Relaxed structures from a DFT study of the reaction Si-H* + Si(NMe2)4 → Si-Si(NMe2)3* + HNMe2 (ligand exchange on a hydrogen-ended surface) on Si(100)-(2×1), with one H on each dimer atom

They can include metastable forms, forms that only their symmetry keeps from distorting, and reference structures, such as a clean host or a free molecule. Many lattices were held, and may come from another functional. Learned potentials proposed many of the starting structures, and made any amorphous part.

A slab (8 C, 48 H, 4 N and 57 Si atoms), relaxed in r2SCAN+rVV10 with the first 32 atoms held:
117
Lattice="10.8715 0 0 0 10.8715 0 0 0 30" pbc="T T F"
H 0.806 0.806 6.005
H 6.239 0.804 6
H 1.912 1.912 6.005
H 7.35 1.914 6
H 3.524 3.524 6.005
H 8.957 3.522 6
H 4.63 4.63 6.005
H 10.068 4.632 6
H 0.804 6.239 6
H 6.242 6.242 6.005
H 7.348 7.348 6.005
H 1.914 7.35 6
H 3.522 8.957 6
H 8.959 8.959 6.005
H 4.632 10.068 6
H 10.066 10.066 6.005
Si 0 0 6.928
Si 5.436 0 6.928
Si 2.718 2.718 6.928
Si 8.154 2.718 6.928
Si 0 5.436 6.928
Si 5.436 5.436 6.928
Si 2.718 8.154 6.928
Si 8.154 8.154 6.928
Si 4.077 1.359 8.287
Si 9.513 1.359 8.287
Si 1.359 4.077 8.287
Si 6.795 4.077 8.287
Si 4.077 6.795 8.287
Si 9.513 6.795 8.287
Si 1.359 9.513 8.287
Si 6.795 9.513 8.287
Si 8.131 0.024 9.644
Si 5.461 2.692 9.639
Si 10.848 2.741 9.642
Si 8.177 5.412 9.64
Si 2.693 5.461 9.642
Si 0.02 8.133 9.642
Si 5.414 8.175 9.642
Si 2.744 10.848 9.639
Si 1.362 1.358 10.91
Si 4.079 4.075 10.908
Si 6.798 6.793 10.914
Si 9.511 9.513 10.919
Si 6.795 1.361 11.084
Si 9.511 4.077 11.081
Si 1.355 6.798 11.081
Si 4.078 9.513 11.08
Si 0.004 0.002 12.227
Si 2.72 2.719 12.221
Si 5.438 5.43 12.223
Si 8.148 8.155 12.234
Si 5.437 0 12.482
Si 8.154 2.721 12.486
Si 10.865 5.44 12.479
Si 2.714 8.158 12.477
Si 9.593 1.284 13.716
Si 4 1.437 13.716
Si 1.436 4.004 13.706
Si 6.716 4.156 13.728
Si 4.148 6.715 13.701
Si 9.43 6.873 13.726
Si 6.87 9.44 13.73
Si 1.283 9.592 13.724
Si 2.213 0.513 14.938
Si 0.513 2.219 14.927
Si 4.919 3.228 14.934
Si 3.22 4.933 14.927
Si 7.634 5.953 14.946
Si 5.92 7.647 14.928
Si 10.363 8.663 14.937
Si 8.669 10.371 14.938
H 2.598 0.144 16.334
H 0.149 2.627 16.314
H 5.276 2.85 16.334
H 2.842 5.314 16.321
H 8.008 5.587 16.346
H 5.491 8 16.311
H 10.737 8.286 16.334
H 8.339 10.757 16.341
H 6.02 10.818 16.995
H 8.027 1.844 17.222
H 7.547 8.777 17.252
H 0.095 10.755 17.614
H 8.996 3.232 17.755
H 7.23 3.292 17.867
C 8.101 2.628 17.98
C 6.082 0.004 18.096
H 10.508 1.488 18.222
C 7.583 9.009 18.329
H 5.908 1.04 18.393
C 0.018 0.51 18.521
H 5.26 10.259 18.494
N 7.371 10.42 18.569
H 8.561 8.696 18.698
H 6.813 8.389 18.815
H 1.039 0.65 18.905
N 8.152 2.06 19.31
H 10.81 8.831 19.293
N 10.035 10.792 19.529
Si 8.388 0.397 19.672
C 10.588 9.572 20.079
H 9.237 3.632 20.243
C 8.289 3.077 20.333
H 7.473 3.81 20.26
H 0.661 9.773 20.607
H 9.891 9.119 20.786
H 5.979 10.483 20.804
N 7.974 0.027 21.297
H 8.249 2.628 21.327
C 6.596 10.678 21.684
H 9.86 0.464 22.098
H 6.17 0.675 22.212
C 8.847 0.235 22.433
H 6.512 9.812 22.356
H 8.503 1.066 23.07
H 8.89 10.21 23.07

A slab (8 C, 48 H, 4 N and 57 Si atoms), relaxed in r2SCAN+rVV10 with the first 32 atoms held:
117
Lattice="10.8715 0 0 0 10.8715 0 0 0 30" pbc="T T F"
H 0.806 0.806 6.005
H 6.239 0.804 6
H 1.912 1.912 6.005
H 7.35 1.914 6
H 3.524 3.524 6.005
H 8.957 3.522 6
H 4.63 4.63 6.005
H 10.068 4.632 6
H 0.804 6.239 6
H 6.242 6.242 6.005
H 7.348 7.348 6.005
H 1.914 7.35 6
H 3.522 8.957 6
H 8.959 8.959 6.005
H 4.632 10.068 6
H 10.066 10.066 6.005
Si 0 0 6.928
Si 5.436 0 6.928
Si 2.718 2.718 6.928
Si 8.154 2.718 6.928
Si 0 5.436 6.928
Si 5.436 5.436 6.928
Si 2.718 8.154 6.928
Si 8.154 8.154 6.928
Si 4.077 1.359 8.287
Si 9.513 1.359 8.287
Si 1.359 4.077 8.287
Si 6.795 4.077 8.287
Si 4.077 6.795 8.287
Si 9.513 6.795 8.287
Si 1.359 9.513 8.287
Si 6.795 9.513 8.287
Si 8.131 0.025 9.644
Si 5.465 2.69 9.637
Si 10.847 2.741 9.644
Si 8.178 5.409 9.643
Si 2.692 5.462 9.64
Si 0.017 8.137 9.64
Si 5.412 8.176 9.643
Si 2.742 10.849 9.644
Si 1.354 1.354 10.916
Si 4.081 4.073 10.899
Si 6.8 6.796 10.915
Si 9.511 9.516 10.922
Si 6.798 1.363 11.086
Si 9.508 4.072 11.089
Si 1.35 6.801 11.075
Si 4.082 9.516 11.085
Si 10.86 0.009 12.243
Si 2.722 2.72 12.211
Si 5.439 5.427 12.214
Si 8.145 8.164 12.235
Si 8.164 2.704 12.503
Si 10.86 5.448 12.477
Si 2.702 8.165 12.472
Si 5.457 10.863 12.488
Si 4.006 1.436 13.701
Si 1.434 4.006 13.691
Si 6.72 4.154 13.724
Si 4.14 6.717 13.679
Si 9.436 6.894 13.726
Si 6.933 9.48 13.747
Si 1.265 9.587 13.73
Si 9.554 1.23 13.763
Si 2.212 0.518 14.915
Si 0.502 2.219 14.896
Si 4.91 3.236 14.918
Si 3.215 4.94 14.913
Si 7.629 5.97 14.923
Si 5.919 7.668 14.872
Si 10.315 8.712 14.948
Si 8.611 10.42 15.151
H 2.608 0.164 16.318
H 0.19 2.648 16.293
H 5.25 2.862 16.328
H 2.842 5.321 16.311
H 7.981 5.626 16.339
H 5.47 7.994 16.265
H 10.761 8.257 16.31
H 5.918 10.659 16.734
H 8.14 1.917 16.892
H 8.042 10.615 17.081
H 7.074 8.514 17.438
H 7.288 3.342 17.524
H 9.059 3.307 17.477
H 0.374 0.12 17.575
C 8.165 2.696 17.661
C 6.1 0.001 17.794
H 5.97 1.068 17.97
N 7.49 10.466 18.114
H 10.671 1.66 18.234
H 8.634 8.697 18.254
C 7.586 8.994 18.274
H 5.388 10.302 18.393
C 0.158 0.667 18.503
H 10.838 8.916 18.947
N 8.177 2.124 19
H 1.103 0.782 19.053
H 7.123 8.687 19.215
N 10.049 10.844 19.323
Si 8.434 0.495 19.396
C 10.533 9.557 19.787
H 9.218 3.71 19.948
C 8.281 3.14 20.033
H 7.45 3.853 19.954
H 5.814 0.302 20.351
H 9.764 9.032 20.358
H 0.54 9.686 20.437
N 7.825 0.075 20.933
H 8.247 2.683 21.026
C 6.41 0.132 21.248
H 6.067 10.069 21.714
H 9.703 0.07 21.871
H 6.192 0.951 21.949
C 8.646 10.866 22.126
H 8.483 9.919 22.659
H 8.406 0.81 22.825

A slab (8 C, 48 H, 4 N and 57 Si atoms), relaxed in r2SCAN+rVV10 with the first 32 atoms held:
117
Lattice="10.8715 0 0 0 10.8715 0 0 0 30" pbc="T T F"
H 0.806 0.806 6.005
H 6.239 0.804 6
H 1.912 1.912 6.005
H 7.35 1.914 6
H 3.524 3.524 6.005
H 8.957 3.522 6
H 4.63 4.63 6.005
H 10.068 4.632 6
H 0.804 6.239 6
H 6.242 6.242 6.005
H 7.348 7.348 6.005
H 1.914 7.35 6
H 3.522 8.957 6
H 8.959 8.959 6.005
H 4.632 10.068 6
H 10.066 10.066 6.005
Si 0 0 6.928
Si 5.436 0 6.928
Si 2.718 2.718 6.928
Si 8.154 2.718 6.928
Si 0 5.436 6.928
Si 5.436 5.436 6.928
Si 2.718 8.154 6.928
Si 8.154 8.154 6.928
Si 4.077 1.359 8.287
Si 9.513 1.359 8.287
Si 1.359 4.077 8.287
Si 6.795 4.077 8.287
Si 4.077 6.795 8.287
Si 9.513 6.795 8.287
Si 1.359 9.513 8.287
Si 6.795 9.513 8.287
Si 8.131 0.025 9.642
Si 5.463 2.693 9.642
Si 10.847 2.74 9.642
Si 8.175 5.412 9.644
Si 2.696 5.457 9.64
Si 0.023 8.132 9.64
Si 5.41 8.179 9.641
Si 2.74 10.849 9.644
Si 1.354 1.357 10.917
Si 4.079 4.073 10.912
Si 6.792 6.799 10.914
Si 9.516 9.518 10.912
Si 6.8 1.362 11.087
Si 9.506 4.068 11.085
Si 1.359 6.794 11.076
Si 4.081 9.517 11.084
Si 10.864 0.004 12.24
Si 2.721 2.713 12.223
Si 5.434 5.436 12.226
Si 8.154 8.162 12.219
Si 5.449 0.001 12.487
Si 8.159 2.707 12.505
Si 10.868 5.431 12.469
Si 2.715 8.157 12.474
Si 4.006 1.436 13.72
Si 1.427 3.993 13.703
Si 6.714 4.158 13.726
Si 4.147 6.724 13.711
Si 9.434 6.872 13.696
Si 6.9 9.447 13.727
Si 1.279 9.584 13.716
Si 9.582 1.254 13.762
Si 2.219 0.498 14.929
Si 0.524 2.201 14.939
Si 4.9 3.252 14.928
Si 3.198 4.942 14.919
Si 7.646 5.959 14.924
Si 5.946 7.653 14.908
Si 10.354 8.654 14.92
Si 8.643 10.364 15.051
H 7.823 2.228 15.947
H 5.832 10.721 16.072
H 2.592 0.126 16.328
H 0.229 2.585 16.349
H 5.241 2.91 16.338
H 2.809 5.298 16.316
H 8.026 5.622 16.328
H 5.587 8.032 16.301
H 10.775 8.189 16.272
H 9.002 3.374 16.612
C 8.246 2.621 16.878
C 5.62 10.758 17.146
H 4.768 10.094 17.336
H 5.299 0.911 17.389
H 7.435 3.144 17.41
H 5.317 5.831 17.392
H 3.465 7.561 17.405
Si 8.378 10.785 17.391
N 8.817 1.558 17.674
H 0.237 0.218 17.946
N 6.781 10.348 17.92
H 0.624 9.36 17.96
H 9.749 7.734 18.314
N 9.464 9.83 18.317
H 5.676 8.096 18.36
C 0.007 10.138 18.431
C 5.488 6.077 18.458
C 3.687 7.679 18.482
H 8.088 8.278 18.634
H 6.553 5.945 18.668
H 10.212 2.693 18.78
N 5.075 7.419 18.826
C 9.141 8.505 18.811
H 3.411 8.695 18.781
C 9.331 2.053 18.938
H 3.042 6.982 19.028
H 4.93 5.347 19.054
C 6.528 10.544 19.35
H 8.575 2.655 19.464
H 0.313 10.207 19.486
H 6.288 0.724 19.579
H 9.617 1.228 19.591
H 5.685 9.925 19.678
H 9.331 8.432 19.892
H 7.402 10.256 19.938

A slab (8 C, 48 H, 4 N and 57 Si atoms), relaxed in r2SCAN+rVV10 with the first 32 atoms held:
117
Lattice="10.8715 0 0 0 10.8715 0 0 0 30" pbc="T T F"
H 0.806 0.806 6.005
H 6.239 0.804 6
H 1.912 1.912 6.005
H 7.35 1.914 6
H 3.524 3.524 6.005
H 8.957 3.522 6
H 4.63 4.63 6.005
H 10.068 4.632 6
H 0.804 6.239 6
H 6.242 6.242 6.005
H 7.348 7.348 6.005
H 1.914 7.35 6
H 3.522 8.957 6
H 8.959 8.959 6.005
H 4.632 10.068 6
H 10.066 10.066 6.005
Si 0 0 6.928
Si 5.436 0 6.928
Si 2.718 2.718 6.928
Si 8.154 2.718 6.928
Si 0 5.436 6.928
Si 5.436 5.436 6.928
Si 2.718 8.154 6.928
Si 8.154 8.154 6.928
Si 4.077 1.359 8.287
Si 9.513 1.359 8.287
Si 1.359 4.077 8.287
Si 6.795 4.077 8.287
Si 4.077 6.795 8.287
Si 9.513 6.795 8.287
Si 1.359 9.513 8.287
Si 6.795 9.513 8.287
Si 8.13 0.023 9.644
Si 5.46 2.694 9.642
Si 10.849 2.741 9.642
Si 8.178 5.41 9.64
Si 2.694 5.458 9.643
Si 0.022 8.131 9.642
Si 5.413 8.178 9.641
Si 2.742 10.849 9.641
Si 1.361 1.36 10.914
Si 4.076 4.074 10.915
Si 6.796 6.793 10.91
Si 9.512 9.512 10.917
Si 6.795 1.359 11.085
Si 9.509 4.073 11.082
Si 1.358 6.796 11.082
Si 4.079 9.515 11.08
Si 0 0.004 12.228
Si 2.72 2.715 12.232
Si 5.437 5.436 12.224
Si 8.153 8.147 12.227
Si 5.436 0.001 12.487
Si 8.152 2.715 12.489
Si 10.868 5.433 12.477
Si 2.719 8.158 12.477
Si 9.588 1.277 13.728
Si 4.001 1.436 13.733
Si 1.431 3.999 13.715
Si 6.715 4.156 13.721
Si 4.153 6.721 13.711
Si 9.435 6.865 13.721
Si 6.873 9.43 13.716
Si 1.285 9.593 13.715
Si 2.207 0.507 14.947
Si 0.506 2.213 14.941
Si 4.917 3.243 14.936
Si 3.215 4.94 14.927
Si 7.644 5.94 14.944
Si 5.94 7.645 14.934
Si 10.375 8.654 14.927
Si 8.665 10.346 14.934
H 2.582 0.125 16.343
H 0.131 2.609 16.331
H 5.274 2.906 16.343
H 2.842 5.318 16.322
H 8.017 5.552 16.337
H 5.549 8.028 16.323
H 10.775 8.276 16.314
H 8.284 10.689 16.334
H 6.075 0.525 16.639
H 7.911 2.203 16.973
H 8.102 8.025 17.464
H 9.868 0.487 17.608
C 6.025 0.389 17.732
H 5.776 10.215 17.924
H 5.196 1.017 18.097
C 7.703 2.086 18.052
H 6.925 2.824 18.306
H 0.251 10.32 18.313
N 7.286 0.734 18.353
H 9.489 8.675 18.36
C 10.465 0.315 18.505
C 8.527 8.174 18.474
H 0.248 1.188 18.649
H 8.61 2.341 18.605
H 5.873 7.982 18.688
H 8.711 7.174 18.895
N 7.652 8.943 19.33
C 6.407 8.258 19.612
Si 7.934 10.618 19.609
N 9.614 0.112 19.657
H 6.588 7.325 20.168
H 5.749 8.891 20.209
H 6.589 2.002 20.546
H 0.092 9.788 20.785
C 10.383 10.722 20.858
H 0.225 0.665 21.046
N 7.152 0.062 21.106
C 6.66 1.381 21.442
H 9.726 10.647 21.726
H 5.658 1.321 21.891
H 7.615 9.082 21.973
H 7.312 1.898 22.165
C 7.189 10.048 22.25
H 6.178 9.874 22.65
H 7.792 10.464 23.074

A slab (8 C, 48 H, 4 N and 57 Si atoms), relaxed in r2SCAN+rVV10 with the first 32 atoms held:
117
Lattice="10.8715 0 0 0 10.8715 0 0 0 30" pbc="T T F"
H 0.806 0.806 6.005
H 6.239 0.804 6
H 1.912 1.912 6.005
H 7.35 1.914 6
H 3.524 3.524 6.005
H 8.957 3.522 6
H 4.63 4.63 6.005
H 10.068 4.632 6
H 0.804 6.239 6
H 6.242 6.242 6.005
H 7.348 7.348 6.005
H 1.914 7.35 6
H 3.522 8.957 6
H 8.959 8.959 6.005
H 4.632 10.068 6
H 10.066 10.066 6.005
Si 0 0 6.928
Si 5.436 0 6.928
Si 2.718 2.718 6.928
Si 8.154 2.718 6.928
Si 0 5.436 6.928
Si 5.436 5.436 6.928
Si 2.718 8.154 6.928
Si 8.154 8.154 6.928
Si 4.077 1.359 8.287
Si 9.513 1.359 8.287
Si 1.359 4.077 8.287
Si 6.795 4.077 8.287
Si 4.077 6.795 8.287
Si 9.513 6.795 8.287
Si 1.359 9.513 8.287
Si 6.795 9.513 8.287
Si 8.131 0.023 9.643
Si 5.461 2.693 9.641
Si 10.849 2.74 9.643
Si 8.178 5.41 9.64
Si 2.695 5.458 9.642
Si 0.023 8.132 9.642
Si 5.412 8.178 9.642
Si 2.739 10.849 9.642
Si 1.359 1.358 10.918
Si 4.078 4.073 10.913
Si 6.796 6.794 10.909
Si 9.513 9.513 10.917
Si 6.795 1.359 11.084
Si 9.511 4.073 11.082
Si 1.36 6.797 11.081
Si 4.075 9.515 11.082
Si 10.868 0.004 12.236
Si 2.723 2.714 12.231
Si 5.436 5.436 12.222
Si 8.154 8.149 12.224
Si 5.434 0.001 12.483
Si 8.154 2.715 12.488
Si 0 5.435 12.476
Si 2.715 8.158 12.483
Si 9.585 1.279 13.737
Si 4.002 1.434 13.734
Si 1.436 4.001 13.712
Si 6.717 4.156 13.717
Si 4.154 6.719 13.712
Si 9.437 6.868 13.717
Si 6.872 9.433 13.71
Si 1.278 9.592 13.726
Si 2.207 0.507 14.949
Si 0.511 2.218 14.939
Si 4.924 3.239 14.936
Si 3.22 4.936 14.93
Si 7.649 5.941 14.936
Si 5.948 7.642 14.924
Si 10.359 8.658 14.938
Si 8.648 10.354 14.944
H 2.577 0.13 16.346
H 0.158 2.619 16.332
H 5.297 2.899 16.339
H 2.845 5.314 16.325
H 8.02 5.564 16.334
H 5.572 8.016 16.318
H 10.745 8.267 16.326
H 8.236 10.703 16.334
H 5.388 0.003 16.799
H 10.364 0.194 17.236
H 6.592 1.134 17.428
H 8.788 2.258 17.5
C 5.779 0.468 17.72
H 7.665 8.236 17.899
H 4.965 1.083 18.14
H 4.845 8.854 18.103
C 10.176 0.006 18.307
H 9.241 7.614 18.436
H 10.216 9.799 18.467
C 8.808 1.971 18.565
N 6.246 10.333 18.645
N 8.903 0.537 18.733
C 8.221 7.874 18.767
H 0.138 0.471 18.86
H 7.902 2.354 19.041
H 9.671 2.484 19.02
C 5.208 9.384 18.995
H 7.747 6.943 19.112
H 4.333 9.875 19.452
Si 7.7 10.49 19.554
H 5.592 8.643 19.7
N 8.226 8.877 19.811
H 10.06 8.335 20.741
N 7.434 0.466 21.027
C 8.991 8.481 20.973
H 5.395 10.866 21.147
H 9.422 1.103 21.2
H 8.616 7.533 21.384
C 6.193 0.402 21.769
C 8.496 1.097 21.78
H 8.914 9.239 21.755
H 8.241 2.139 22.028
H 5.884 1.405 22.098
H 8.694 0.578 22.732
H 6.279 10.646 22.671

A slab (8 C, 48 H, 4 N and 57 Si atoms), relaxed in r2SCAN+rVV10 with the first 32 atoms held:
117
Lattice="10.8715 0 0 0 10.8715 0 0 0 30" pbc="T T F"
H 0.806 0.806 6.005
H 6.239 0.804 6
H 1.912 1.912 6.005
H 7.35 1.914 6
H 3.524 3.524 6.005
H 8.957 3.522 6
H 4.63 4.63 6.005
H 10.068 4.632 6
H 0.804 6.239 6
H 6.242 6.242 6.005
H 7.348 7.348 6.005
H 1.914 7.35 6
H 3.522 8.957 6
H 8.959 8.959 6.005
H 4.632 10.068 6
H 10.066 10.066 6.005
Si 0 0 6.928
Si 5.436 0 6.928
Si 2.718 2.718 6.928
Si 8.154 2.718 6.928
Si 0 5.436 6.928
Si 5.436 5.436 6.928
Si 2.718 8.154 6.928
Si 8.154 8.154 6.928
Si 4.077 1.359 8.287
Si 9.513 1.359 8.287
Si 1.359 4.077 8.287
Si 6.795 4.077 8.287
Si 4.077 6.795 8.287
Si 9.513 6.795 8.287
Si 1.359 9.513 8.287
Si 6.795 9.513 8.287
Si 8.128 0.025 9.641
Si 5.46 2.693 9.642
Si 10.849 2.74 9.642
Si 8.178 5.412 9.643
Si 2.697 5.457 9.641
Si 0.022 8.131 9.641
Si 5.414 8.177 9.642
Si 2.742 10.848 9.643
Si 1.359 1.359 10.916
Si 4.079 4.074 10.915
Si 6.796 6.795 10.914
Si 9.508 9.515 10.912
Si 6.794 1.359 11.086
Si 9.511 4.072 11.083
Si 1.36 6.794 11.077
Si 4.081 9.513 11.083
Si 10.865 0.002 12.225
Si 2.721 2.715 12.231
Si 5.44 5.433 12.227
Si 8.15 8.158 12.229
Si 5.437 0.001 12.49
Si 8.152 2.715 12.49
Si 0.002 5.433 12.475
Si 2.72 8.152 12.476
Si 9.588 1.278 13.729
Si 4 1.434 13.731
Si 1.437 4.001 13.717
Si 6.719 4.155 13.727
Si 4.154 6.716 13.715
Si 9.44 6.87 13.707
Si 6.873 9.437 13.732
Si 1.281 9.586 13.705
Si 2.197 0.501 14.929
Si 0.512 2.21 14.932
Si 4.925 3.231 14.942
Si 3.223 4.932 14.938
Si 7.653 5.952 14.93
Si 5.944 7.638 14.934
Si 10.375 8.651 14.927
Si 8.676 10.349 14.943
H 2.522 0.108 16.329
H 0.169 2.582 16.336
H 5.301 2.859 16.337
H 2.847 5.313 16.332
H 8.042 5.618 16.329
H 5.569 7.977 16.337
H 10.756 8.272 16.321
H 8.322 10.701 16.35
H 5.015 0.468 16.452
H 7.705 3.114 16.492
H 8.698 1.831 17.197
H 6.289 10.335 17.158
C 5.307 10.766 17.349
C 8.266 2.811 17.393
H 9.088 3.533 17.514
H 4.583 9.943 17.45
H 3.701 1.936 17.915
H 6.225 4.42 17.949
H 8.113 8.982 18.348
H 9.988 10.826 18.384
N 5.323 0.719 18.536
N 7.426 2.785 18.57
C 4.035 1.34 18.78
C 6.81 4.076 18.817
N 7.973 0.115 19.011
H 3.26 0.581 18.966
H 7.574 4.844 19.016
C 9.386 0.384 19.202
Si 6.773 1.335 19.235
H 9.579 1.458 19.238
H 6.603 9.397 19.184
C 7.679 9.574 19.17
H 4.084 2.001 19.647
H 6.141 4.025 19.678
H 8.099 9.182 20.109
H 9.752 10.815 20.141
N 6.358 1.734 20.861
H 4.916 0.214 21.032
H 7.906 3.141 21.075
C 5.533 0.852 21.666
C 7.25 2.523 21.69
H 6.144 0.2 22.312
H 4.869 1.43 22.324
H 7.884 1.888 22.33
H 6.679 3.187 22.356

A slab (8 C, 48 H, 4 N and 57 Si atoms), relaxed in r2SCAN+rVV10 with the first 32 atoms held:
117
Lattice="10.8715 0 0 0 10.8715 0 0 0 30" pbc="T T F"
H 0.806 0.806 6.006
H 6.239 0.804 6
H 1.912 1.912 6.006
H 7.35 1.914 6
H 3.524 3.524 6.006
H 8.957 3.522 6
H 4.63 4.63 6.006
H 10.068 4.632 6
H 0.804 6.239 6
H 6.242 6.242 6.006
H 7.348 7.348 6.006
H 1.914 7.35 6
H 3.522 8.957 6
H 8.959 8.959 6.006
H 4.632 10.068 6
H 10.066 10.066 6.006
Si 0 0 6.928
Si 5.436 0 6.928
Si 2.718 2.718 6.928
Si 8.154 2.718 6.928
Si 0 5.436 6.928
Si 5.436 5.436 6.928
Si 2.718 8.154 6.928
Si 8.154 8.154 6.928
Si 4.077 1.359 8.287
Si 9.513 1.359 8.287
Si 1.359 4.077 8.287
Si 6.795 4.077 8.287
Si 4.077 6.795 8.287
Si 9.513 6.795 8.287
Si 1.359 9.513 8.287
Si 6.795 9.513 8.287
Si 8.131 0.023 9.644
Si 5.46 2.694 9.643
Si 10.848 2.741 9.642
Si 8.177 5.413 9.641
Si 2.695 5.459 9.643
Si 0.022 8.131 9.643
Si 5.413 8.177 9.642
Si 2.744 10.848 9.641
Si 1.362 1.359 10.911
Si 4.078 4.076 10.916
Si 6.795 6.794 10.914
Si 9.512 9.511 10.918
Si 6.795 1.36 11.086
Si 9.508 4.074 11.081
Si 1.359 6.796 11.082
Si 4.08 9.515 11.082
Si 0.007 0 12.226
Si 2.717 2.717 12.227
Si 5.44 5.433 12.231
Si 8.149 8.153 12.231
Si 5.438 0.001 12.488
Si 8.152 2.718 12.49
Si 10.866 5.434 12.476
Si 2.72 8.157 12.479
Si 9.595 1.278 13.716
Si 3.998 1.437 13.723
Si 1.43 4.001 13.713
Si 6.715 4.154 13.735
Si 4.156 6.722 13.713
Si 9.432 6.866 13.717
Si 6.876 9.439 13.73
Si 1.287 9.59 13.722
Si 2.212 0.508 14.945
Si 0.507 2.212 14.935
Si 4.908 3.238 14.937
Si 3.213 4.941 14.927
Si 7.645 5.946 14.95
Si 5.938 7.648 14.942
Si 10.371 8.65 14.928
Si 8.68 10.36 14.934
H 2.599 0.135 16.339
H 0.123 2.6 16.325
H 5.244 2.883 16.344
H 2.836 5.317 16.322
H 8.025 5.571 16.346
H 5.54 8.023 16.332
H 10.753 8.253 16.315
H 8.343 10.741 16.336
H 7.639 2.075 16.607
H 5.956 0.244 16.933
H 0.13 0.028 17.484
H 7.713 9.15 17.595
C 7.762 2.13 17.703
H 8.804 2.383 17.905
C 6.064 0.45 18.013
H 7.127 2.959 18.055
N 7.411 0.871 18.326
H 5.321 1.225 18.261
H 8.697 7.886 18.359
H 10.341 9.526 18.394
C 7.836 8.561 18.505
C 10.84 10.491 18.498
H 6.946 7.924 18.621
H 5.809 10.414 18.562
H 0.156 2.278 18.674
H 0.962 10.315 18.936
N 10.059 0.508 19.329
Si 8.383 0.23 19.597
C 10.739 1.758 19.601
N 8.007 9.424 19.655
H 0.791 1.587 20.175
H 10.096 2.425 20.179
H 6.109 1.559 20.511
H 9.125 8.068 20.853
C 8.199 8.667 20.875
H 7.363 7.971 21.034
N 8.051 1.02 21.086
C 6.726 1.503 21.41
H 8.248 9.334 21.738
H 6.773 2.509 21.85
H 9.901 0.577 21.967
H 6.212 0.852 22.136
C 8.931 0.999 22.236
H 9.095 2.015 22.628
H 8.514 0.399 23.061

A slab (6 C, 41 H, 3 N and 57 Si atoms), relaxed in r2SCAN+rVV10 with the first 32 atoms held:
107
Lattice="10.8715 0 0 0 10.8715 0 0 0 30" pbc="T T F"
H 0.806 0.806 6.005
H 6.239 0.804 6
H 1.912 1.912 6.005
H 7.35 1.914 6
H 3.524 3.524 6.005
H 8.957 3.522 6
H 4.63 4.63 6.005
H 10.068 4.632 6
H 0.804 6.239 6
H 6.242 6.242 6.005
H 7.348 7.348 6.005
H 1.914 7.35 6
H 3.522 8.957 6
H 8.959 8.959 6.005
H 4.632 10.068 6
H 10.066 10.066 6.005
Si 0 0 6.928
Si 5.436 0 6.928
Si 2.718 2.718 6.928
Si 8.154 2.718 6.928
Si 0 5.436 6.928
Si 5.436 5.436 6.928
Si 2.718 8.154 6.928
Si 8.154 8.154 6.928
Si 4.077 1.359 8.287
Si 9.513 1.359 8.287
Si 1.359 4.077 8.287
Si 6.795 4.077 8.287
Si 4.077 6.795 8.287
Si 9.513 6.795 8.287
Si 1.359 9.513 8.287
Si 6.795 9.513 8.287
Si 8.13 0.023 9.642
Si 5.463 2.69 9.643
Si 10.848 2.742 9.641
Si 8.176 5.412 9.643
Si 2.696 5.457 9.64
Si 0.021 8.132 9.642
Si 5.413 8.178 9.641
Si 2.742 10.849 9.644
Si 1.356 1.36 10.914
Si 4.079 4.073 10.911
Si 6.796 6.799 10.914
Si 9.509 9.513 10.917
Si 6.798 1.355 11.088
Si 9.509 4.07 11.084
Si 1.36 6.795 11.077
Si 4.084 9.516 11.084
Si 10.864 0.006 12.229
Si 2.719 2.716 12.226
Si 5.438 5.434 12.221
Si 8.148 8.159 12.234
Si 8.158 2.706 12.495
Si 10.87 5.435 12.472
Si 2.72 8.156 12.473
Si 5.448 10.865 12.497
Si 9.584 1.26 13.748
Si 4.002 1.435 13.722
Si 1.43 4 13.709
Si 6.717 4.152 13.717
Si 4.157 6.722 13.707
Si 9.438 6.872 13.708
Si 1.281 9.591 13.703
Si 6.894 9.439 13.753
Si 2.205 0.505 14.926
Si 0.515 2.209 14.934
Si 4.908 3.248 14.925
Si 3.21 4.945 14.92
Si 7.653 5.94 14.926
Si 5.948 7.631 14.937
Si 10.361 8.669 14.913
Si 8.649 10.378 15.044
H 5.888 0.206 15.965
H 8.135 2.302 16.027
H 2.555 0.131 16.329
H 0.198 2.579 16.343
H 5.26 2.901 16.332
H 2.837 5.322 16.317
H 8.025 5.574 16.326
H 5.571 7.934 16.347
H 10.812 8.232 16.263
H 4.763 9.995 16.802
C 5.547 10.75 16.953
C 8.294 2.56 17.079
H 9.045 3.361 17.115
H 5.078 0.747 17.443
Si 8.274 10.674 17.382
H 7.349 2.974 17.465
N 6.645 10.217 17.73
N 8.733 1.405 17.836
H 9.69 7.561 18.023
H 7.969 7.976 18.105
H 0.48 9.249 18.151
H 0.023 0.081 18.335
N 9.275 9.615 18.294
C 8.954 8.216 18.511
C 10.647 9.934 18.643
H 5.519 8.988 19.022
C 6.213 9.84 19.066
C 8.894 1.738 19.245
H 9.705 2.467 19.378
H 8.954 7.969 19.584
H 5.687 10.668 19.564
H 7.977 2.184 19.662
H 7.065 9.558 19.686
H 10.81 9.851 19.728
H 9.133 0.849 19.83
